HSE06 predicts that Ge2Si [I41/amd] (+2% biaxial strain in the (110) plane, other dimensions held) has a computed VBM–CBM gap of 0.93 eV.
LDA predicts that Sn3Ge2C [I-4m2] (-1% uniaxial strain along [001]) has a density of states N(E) averaged over approximately EF ± 0.2 eV of 0.153 states/eV per atom, an energy relative to the unstrained structure of 0.542 meV per atom and a uniaxial normal stress (compression negative) of -0.709 GPa.
r2SCAN gives BaSiTe3 [C2/m] a volume of 36.7 A^3/atom.
SevenNet-l3i5 (machine-learned potential) predicts that MoZrHf2N4 [Pmmm] has a formation enthalpy of -1.37 eV atom⁻¹.
HSE06 predicts that Ir3CoSb4S4 [R3] has a volumetric mass density of 9.675 g/cm3, an avg. NN distance rNN of 2.426 Å, a unit-cell edge length a of 8.465 Å, a unit cell dimension c of 10.38 Å and a ⟨dNN⟩ (S site, 4-fold coordination) of 2.440 Å.
r2SCAN predicts that PbBaTe2 [R3m] has a volumetric mass density of 6.315 g/cm3, an avg. NN distance rNN of 3.353 Å, a unit-cell edge length a of 4.723 Å, a unit cell dimension c of 24.49 Å and a ⟨dNN⟩ (Pb site, 6-fold coordination) of 3.311 Å.
PBEsol gives ordered Cs0.2K0.8Cl [Immm] a static εr of 6.2.
HISS+SOC gives InCu2LaO4 [P-3m1] (remark: without LO-TO splitting) an ω_max(Γ) of 734 cm-1.
LDA predicts that MnZrF6 [R-3] (on the lattice of MnVF6) has a magnetic moment per atom of 0.62 Bohr magnetons per atom.
PET-OMat-S (machine-learned potential) predicts that ScRbTe2 [R-3m] has a volume of 34.8 A^3/atom.
PET-OMAD-S (machine-learned potential) predicts that Ga2Cu2TiMg [P-3m1] has a lowest optical phonon frequency at Γ (imaginary shown as negative) of 89.80 cm-1.
r2SCAN predicts that C54 TiSi2 (ε_biax = -1% in the (010) plane) has a computed VBM–CBM gap of 0.00 eV. As measured, unstrained TiSi2 (face-centred orthorhombic, Fddd) has a band gap of 0 eV (a metal, no gap).
PBEsol gives In2B3N5 [I-4m2] a volume of 9.0 A^3/atom.
PBEsol predicts that Au3Co [R-3m] has a volume of 15.6 A^3/atom.
PBEsol gives Ni3PtFeCu [P4mm] a magnetic moment per atom of 0.76 Bohr magnetons per atom.
PBEsol gives Zn3S2Te [P3m1] a formation enthalpy of -0.62 eV atom⁻¹.